Crystal  Space group  Method  Result
K₂CrH₅  P4/mmm  r²SCAN  largest sphere-integrated spin magnetic moment 2.18 Bohr magnetons
La2Sn  Pnma  r²SCAN  imaginary part of the interband dielectric function at 3 eV 14; imaginary part of the interband dielectric function at 5 eV 7.1